DFT results

Formula & Symmetry & Case & Theory & Remark & Result & measured \\
\hline
HfC12 & Fm-3m & - & WC+SOC & - & density of states within about 0.4 eV of the Fermi level 0.420 states/eV per atom & - \\
PbZrO3 & Amm2 & -1.5% uniaxial strain along [001] & DFT (r2SCAN) & - & mean electron mass 0.35 m_e & - \\
TlMgSbBr6 & P-31c & - & SCAN+rVV10 & doubtful & mean electron mass 0.73 m_e & - \\
CdMg4Se3Te2 & Cm & - & r2SCAN+rVV10 & - & hole mass (harmonic mean over directions) 0.588 m_e & - \\
Si6S5 & C2/m & - & DFT-PBEsol & - & density 2.457 g/cm³; mean distance to the nearest neighbour 2.204 Å; lattice constant a 5.781 Å; lattice constant b 13.18 Å; lattice constant c 5.833 Å; β of the conventional cell 90.98 ° & - \\
C8H7Cl4N2O2 & P21/m & - & rVV10 & - & lowest optical phonon at the zone centre (negative if imaginary) 26.91 cm⁻¹ & - \\
Zn2Si2P3Sb & C2 & at the lattice parameters of Zn2Si2P3As & hybrid DFT (HSE06) & - & mean distance to the nearest neighbour 2.283 Å; mean distance from the Sb site to its 4 nearest neighbours 2.511 Å & - \\
YCd2Al2 & I4/mmm & - & GAM & - & density of states within about 0.2 eV of the Fermi level 0.278 states/eV per atom & - \\
Y3CoAl3Si2 & P-62m & - & WC & - & density of states within about 0.2 eV of the Fermi level 0.286 states/eV per atom & - \\
Ca3Sc2O7 & I4/mmm & - & AM05 & doubtful: the average over energy may be far from the value at the Fermi level itself, and can even change the other way & density of states within about 0.4 eV of the Fermi level 0.842 states/eV per atom & - \\
Cd2Zn4STe2Se3 & Cm & under biaxial strain of -2% in the (001) plane & DFT-PBEsol & - & energy relative to the unstrained cell 7.301 meV/atom; mean in-plane stress, positive in tension -2.251 GPa & - \\
Co2PtPd & P4/mmm & -0.5% uniaxial deformation along [001] & EAM (force field) & - & volume 13 Å³/atom & - \\
ScWF6 & Fm-3m & - & PET-MAD-S 1.6 (machine-learned potential) & - & shear modulus (Hill average) 37.06 GPa; Young's modulus (Hill average) 99.81 GPa; elastic constant C11 288.7 GPa; elastic constant C12 18.35 GPa; elastic constant C44 9.14 GPa; Poisson's ratio (Hill average) 0.347 & - \\
La4Pt2Pd2As3P & Pmm2 & - & DFT-PBEsol & - & energy relative to the Imm2 order 0.257 meV/atom & - \\
C9H5N & P-1 & - & r2SCAN+rVV10 & - & hole mass (harmonic mean over directions) 3.091 m_e & - \\
hcp iron & P63/mmc & ↑↑ spin arrangement & DFT (r2SCAN) & doubtful: it relaxed to a cell whose proportions differ from the given one's by over 8% & calculated band gap 0.0 eV & Fe (phase not stated): band gap 0 eV (a metal, no gap) \\
Hf2Zr2TiO10 & R3m & - & CHGNet 0.3.0 (machine-learned potential) & - & volume 11 Å³/atom & - \\
CuNCO & Cmcm & - & r2SCAN+rVV10 & - & bulk modulus 30 GPa & - \\
KRbMnF5 & Pmmm & - & hybrid DFT (HSE06) & - & calculated band gap 3.0 eV & - \\
wurtzite manganese telluride & P63mc & under biaxial strain of +2% in the (10-10) plane & WC & not the ground state & density of states within about 0.2 eV of the Fermi level 0.579 states/eV per atom; mean Fermi velocity 1.264 10⁵ m/s; spin polarisation near the Fermi level -75.50 %; largest spin moment on one atom 4.315 μB & unstrained MnTe (NiAs type, P63/mmc): ordered moment 5 μB (for Mn) \\
CrOsCo4Al2 & R-3m & - & HSE12 & - & net moment 1.2 μB/atom & - \\
MgZn3STe3 & Amm2 & ε = +2% along [100], all other strain components zero & evGW0@r2SCAN & - & calculated smallest direct gap 1.785 eV & - \\
Mo2CoPtAl8 & R3 & under biaxial strain of -3% in the (10-10) plane & EAM (force field) & - & volume 15 Å³/atom & - \\
C5FeO5 & C2/c & at 1 gigapascals & HSE06+D3 & doubtful: two programs disagree under rVV10 & mean electron mass 3.16 m_e & - \\
TaNb2Ru8Co & Cm & under biaxial strain of -1% in the (001) plane & MACE-MPA-0 (machine-learned potential) & - & energy relative to the unstrained cell 4.389 meV/atom; mean in-plane stress, positive in tension -4.899 GPa & - \\
Mg4ScAg5 & P4/mmm & - & DFT (r2SCAN) & - & density of states within about 0.2 eV of the Fermi level 0.386 states/eV per atom & - \\
La2Pt8NiPd & P6/mmm & under biaxial strain of -1% in the (10-10) plane & HSEsol & - & calculated band gap 0.0 eV & - \\
U2NiZnSn2 & P-6m2 & - & hybrid DFT (HSE06) & - & net moment 1.1 μB/atom & - \\
Mg2YBiO6 & R3 & - & TASK & doubtful & hole mass (harmonic mean over directions) 4.309 m_e & - \\
InCoS2 & R-3m & - & DFT (r2SCAN) & - & energy of formation -0.4 eV/atom & - \\
Pt7In & Fm-3m & - & PET-OMat-S (machine-learned potential) & - & lowest optical phonon at the zone centre (negative if imaginary) 64.60 cm⁻¹ & - \\
Cd7STe6 & R3m & under biaxial strain of +1% in the (0001) plane & hybrid DFT (HSE06) & - & calculated band gap 1.2 eV & - \\